First-principles data

* amorphous In-Ga-Zn oxide (In:Ga:Zn = 3:2:1), O atom (bonded to 2 In and 1 Ga; 2.63 Å from the defect) at interstitial H (charge -1; as H on metal; nearest metals Ga at 1.6 Å, In at 2.5 Å, In at 2.7 Å, Ga at 3.2 Å and Ga at 3.3 Å): HSE06 on r2SCAN geometries (remark: such values missed their lab check; a learned potential made the glass; usually not the lowest form at this charge; includes a lasting rearrangement of the glass) ¹⁷O quadrupolar coupling constant C_Q 6.75 MHz
* amorphous indium gallium zinc oxide with an atomic ratio of In:Ga:Zn = 3:1:2, O atom (bonded to 2 In and 1 Ga at 1.83 to 2.21 Å), pristine, quenched model 4: LAK on r2SCAN geometries (remark: such values missed their lab check; a learned potential made the glass) ¹⁷O quadrupolar coupling constant C_Q 4.61 MHz